At the r²SCAN+rVV10 level, W_6 on clean IrO2(110) (unreacted with the surface) (remark: this method missed its lab check; may include a change of the surface itself; a larger cell may hold a lower, longer shape; rests on an intact structure that is metastable against reacting with the surface; the thin slab distorts) shows a heaped or upright form energy, taken relative to the flat-lying form of -0.31 eV.
According to r²SCAN+rVV10, a 3-atom Co cluster on bare hexagonal La2O3(0001) (unreacted with the surface) (remark: this method missed its lab check) has a heaped or upright form energy, taken relative to the flat-lying form of 0.88 eV.